Computed values

At the r2SCAN meta-GGA level, Ti₂Mn₄Ga₃C₃ in C2/c shows a Ti 3d PDOS at E_F (states/eV/Ti atom) of 0.69, a Mn 3d PDOS at E_F (states/eV/Mn atom) of 0.67, a Ga 4s PDOS at E_F (states/eV/Ga atom) of 0.032, a Ga 4p PDOS at E_F (states/eV/Ga atom) of 0.15 and a C 2p PDOS at E_F (states/eV/C atom) of 0.15.
At the r2SCAN meta-GGA level, Cr2Rh8Pt in C2/m shows a Cr 3d PDOS at E_F (states/eV/Cr atom) of 0.86, a Rh 4d PDOS at E_F (states/eV/Rh atom) of 1.04 and a Pt 5d PDOS at E_F (states/eV/Pt atom) of 0.74.
At the r2SCAN meta-GGA level, Fe₂Co₁₃ in P-1 shows a Fe 3d PDOS at E_F (states/eV/Fe atom) of 0.52 and a Co 3d PDOS at E_F (states/eV/Co atom) of 0.58.
According to r2SCAN meta-GGA, MgPdCu₂ in P4/mmm has a Pd 4d PDOS at E_F (states/eV/Pd atom) of 0.088 and a Cu 3d PDOS at E_F (states/eV/Cu atom) of 0.054.
According to r2SCAN meta-GGA, Pd₈Sb in I4/mmm has a Pd 4d PDOS at E_F (states/eV/Pd atom) of 0.99, a Sb 5s PDOS at E_F (states/eV/Sb atom) of 0.15 and a Sb 5p PDOS at E_F (states/eV/Sb atom) of 0.22.
According to r2SCAN meta-GGA, Ti₆Sb₂S in P-62m has a Ti 3d PDOS at E_F (states/eV/Ti atom) of 1.19, a Sb 5s PDOS at E_F (states/eV/Sb atom) of 0.016, a Sb 5p PDOS at E_F (states/eV/Sb atom) of 0.12 and a S 3p PDOS at E_F (states/eV/S atom) of 0.062.
At the r2SCAN meta-GGA level, PbCr5S8 in C2/m shows a Pb 6s PDOS at E_F (states/eV/Pb atom) of 0.029, a Pb 6p PDOS at E_F (states/eV/Pb atom) of 0.39, a Cr 3d PDOS at E_F (states/eV/Cr atom) of 0.37 and a S 3p PDOS at E_F (states/eV/S atom) of 0.060.
At the r2SCAN meta-GGA level, YRh2Pt3 in Cmmm shows an Y 4d PDOS at E_F (states/eV/Y atom) of 0.18, a Pt 5d PDOS at E_F (states/eV/Pt atom) of 0.44 and a Rh 4d PDOS at E_F (states/eV/Rh atom) of 1.02.